We ran LDA (VWN) on Cu (Fm-3m) and found that its density of states within about 0.2 eV of the Fermi level is 0.295 states/eV per atom and its mean Fermi velocity is 11.00 10⁵ m/s. We ran WC on the (0001) facet of rhombohedral Bi (slab thickness = 11.6 Å) (remark: doubtful) and found that its density of states within about 0.2 eV of the Fermi level is 0.100 states/eV per atom. When Ni2GeSi (Pmn21) is calculated with PBE, the density of states within about 0.2 eV of the Fermi level is 0.276 states/eV per atom. When the (11-20) surface of AgAl (R-3m) (7.4 Å film) is calculated with r2SCAN+SOC, the density of states within about 0.2 eV of the Fermi level is 0.299 states/eV per atom. We ran PBEsol on the (101̄1) facet of Fe₂O₃ (R3̄c, rhombohedral) (slab thickness = 7.8 Å) (remark: doubtful: the average over energy may be far from the value at the Fermi level itself, and can even change the other way) and found that its density of states within about 0.2 eV of the Fermi level is 0.623 states/eV per atom. We ran r2SCAN+SOC on Li4Ag2InBi (R3m) and found that its density of states within about 0.2 eV of the Fermi level is 0.242 states/eV per atom. When the (001) facet of Mg₂ZnSi₂ (P2/c, monoclinic) (slab thickness = 6.7 Å) is calculated with r2SCAN (remark: doubtful), the density of states within about 0.2 eV of the Fermi level is 0.148 states/eV per atom. We ran LDA on the (11-20) surface of SnCdTe2 (R-3m) (8.7 Å film) and found that its density of states within about 0.2 eV of the Fermi level is 0.132 states/eV per atom. We ran PBEsol on a film, in (110) orientation, of Li (≈10 Å thick, Li → Ag substitution at the outermost Li sites) and found that its density of states within about 0.2 eV of the Fermi level is 0.323 states/eV per atom. When the (001) surface of B20 NiSi (P213) (4.5 Å film) is calculated with PBE, the density of states within about 0.2 eV of the Fermi level is 0.418 states/eV per atom. We ran vdW-DF-cx on the (001) surface of C54 TiSi2 (Fddd) (12.7 Å film) and found that its density of states within about 0.2 eV of the Fermi level is 0.566 states/eV per atom. We ran vdW-DF2 on the (001) facet of CoNiSi₂ (P2₁, monoclinic) (slab thickness = 8.9 Å) and found that its density of states within about 0.2 eV of the Fermi level is 0.492 states/eV per atom.